Computed values

crystal, space group, theory, reflectivity for light of wavelength 450 nm [%], reflectivity for light of wavelength 550 nm [%], reflectivity for light of wavelength 633 nm [%], reflectivity for light of wavelength 650 nm [%]
Mg3Pd2Zn9, Immm, r2SCAN meta-GGA, 70, 75, 75, 75
AlTi3C4, "Pm-3m, #221", r2SCAN meta-GGA, 48, 46, 49, 49
Mo2N, "Pmmn, #59", r2SCAN meta-GGA, 57, 55, 54, 55
Sn4PtNiCa2, "Amm2, #38", r2SCAN meta-GGA, 51, 52, 52, 52
CuRhLa, "Imma, #74", r2SCAN meta-GGA, 55, 53, 53, 54
La2Ni4GaP3, P-4m2, r2SCAN meta-GGA, 41, 44, 38, 38
Al4Au5, "Immm, #71", r2SCAN meta-GGA, 68, 70, 71, 71
Sc8P3NSe4, "R-3m, #166", r2SCAN meta-GGA, 31, 29, 28, 27
Zn10Cu2Zr, "Fmmm, #69", r2SCAN meta-GGA, 53, 52, 56, 58
Sc2Zr2CBi2, "I4/mmm, #139", r2SCAN meta-GGA, 37, 44, 39, 38
CuNiZr, "Cmcm, #63", r2SCAN meta-GGA, 54, 53, 53, 53
PdNi3Ge4, "Pm, #6", r2SCAN meta-GGA, 50, 55, 56, 56
Mo2Hf, "I4/mmm, #139", r2SCAN meta-GGA, 59, 59, 59, 58
Zn2AuCu5, "Pbam, #55", r2SCAN meta-GGA, 48, 69, 84, 87
In8Au2Pd3, "Cmmm, #65", r2SCAN meta-GGA, 68, 65, 63, 63
Cr2VGe, "P4_2/mmc, #131", r2SCAN meta-GGA, 58, 58, 57, 58
InZr3Hf2, "Pmc2_1, #26", r2SCAN meta-GGA, 55, 58, 58, 59
Pd3Mg, "P6_3/mmc, #194", r2SCAN meta-GGA, 57, 58, 58, 58
tetragonal Nb5Ge3, -, r2SCAN meta-GGA, 50, 52, 56, 56
SnAl3Pt2Ca2, "Cm, #8", r2SCAN meta-GGA, 48, 48, 47, 48
Zn8AuIr2, "Cmmm, #65", r2SCAN meta-GGA, 46, 57, 61, 62
Sn7Y2La, "Cmmm, #65", r2SCAN meta-GGA, 65, 66, 66, 67
Y6Sb5Se, "C2/m, #12", r²SCAN+rVV10, 37, 38, 38, 38
YbGaAl, P63/mmc, r2SCAN meta-GGA, 52, 54, 54, 52